[r²SCAN] low-density amorphous structure of InGaZnO4 at 5.24 grams per cubic centimetre, Ga atom (bonded to 4 O; 3.86 Å from the defect) at interstitial H (charge -1; as a hydroxyl; nearest metals Ga at 2.4 Å, Zn at 2.5 Å, Zn at 2.5 Å, In at 2.6 Å and In at 3.1 Å) (remark: such values missed their lab check; a learned potential made the glass; metals trap two of the electrons, and in HSE06 such forms are almost never as stable as charge +1; includes a lasting rearrangement of the glass): ⁷¹Ga NMR quadrupolar coupling parameter C_Q = 15.0 MHz, asymmetry ηQ of the quadrupole coupling tensor = 0.66
[PBEsol ΔSCF on r2SCAN+rVV10 geometries] α-cristobalite SiO2(101) with 4.9 single silanols per nm², O atom (in AlCl3HHfO2; bonded to Al and Hf) of the adsorbed product of the step Al-O-H* + HfCl4 → Al-O-HfCl3* + HCl (earlier: AlMe3 monomer binds at O-H and loses Me as CH4, then H2O replaces the grafted group's Me with OH, releasing CH4 (twice)), coverage 0.61 per nm² (remark: not checked against measurements; the product may have lower forms): O 1s core-level shift with respect to O bound to 2 H atoms in gaseous H2O = -3.26 eV